{"formula": "rhombohedral Rb2SrGe4 (rubidium strontium germanide)", "sg": "R3m", "case": "temperature: 900, doping: 19", "xc": "a constant relaxation time in r²SCAN with spin-orbit coupling", "thermopower at n = 10¹⁹ cm⁻³ and T = 900 K within the constant scattering time approximation [μV K⁻¹]": -454, "p-type Seebeck coefficient S (10¹⁹ cm⁻³, 900 K, CRTA) [μV K⁻¹]": 593}